Simulation summary

Compound, Case, Method, Remark, "S 2p3/2 core-level binding energy (CLBE, from the surface's pre-adsorption vacuum level, aligned to one measured peak) [eV]"
bare amorphous HfO2 substrate, "S atom (in C2H5S; bonded to C, and to Hf of the surface) of reacted EtSH (split into C2H5S (on Hf) and H (on O)), surface concentration Γ = 0.84 nm⁻²", PBEsol ΔSCF on r²SCAN+rVV10 geometries, "its lab check passed, but had no case like this; one small patch, and a learned potential made the glass; other products may be lower", 166.57